DFT results

Calculations on an O atom (bonded to O, and to Si of the surface; one of 2 alike) of intact adsorbed O3 on pristine β-Si3N4(10-10) (adsorbate coverage of 0.76 per nm²) with r2SCAN ΔSCF on r2SCAN+rVV10 geometries (remark: not checked against measurements; a bond of the surface opens) yield an O 1s XPS shift, initial-state part (ref. O bonded to O in O3 gas) of -1.13 eV.
With r2SCAN ΔSCF on r2SCAN+rVV10 geometries, we obtain for a surface O atom (bonded to O and 3 Hf; 2.2 Å below the adsorbate-free surface's top heavy atom) beside reacted F2 (split into 2 × F (on Hf)) on hydroxylated monoclinic HfO2(001) surface (7.6 bridging OH/nm²) (adsorbate coverage of 0.95 per nm²) (remark: its lab check passed, but had no case like this; other products may be lower) an initial-state contribution to the O 1s core-level shift relative to the substrate peak of 2.11 eV.